{"compound": "Langmuir–Hinshelwood step CH3OH* + F* → CH3O* + HF* on the (211) surface of Ir precovered with 12.8 F per nm²", "system": "slab area 1.09 × 10⁻¹⁴ cm² per cell", "method": "harmonic transition-state theory on RPBE//rev-vdW-DF2", "remark": "the layer rearranges into a higher form than its reference, and a lower one may exist", "log10 of the forward rate constant in s⁻¹ (200 °C, per site at unit coverages)": -3.1, "log10 of the forward rate constant in s⁻¹ (300 °C, per site at unit coverages)": -0.3, "log10 of the forward rate constant in s⁻¹ (400 °C, per site at unit coverages)": 1.7}
{"compound": "the reaction Sc(N(CH3)2)3* → Sc(N(CH3)2)2* + N(CH3)2* on Al/Sc-terminated Al3Sc(111) precovered with 15.3 Al per nm²", "system": "2.03 nm² cell", "method": "harmonic transition-state theory on RPBE//rev-vdW-DF2", "remark": "the surface itself rearranges; an adsorbed state may be short-lived; only an estimate, as no saddle converged; may be too fast, as any rise to the separated fragments isn't counted", "log10 of the forward rate constant in s⁻¹ (200 °C)": 2.7, "log10 of the forward rate constant in s⁻¹ (300 °C)": 4.5, "log10 of the forward rate constant in s⁻¹ (400 °C)": 5.7}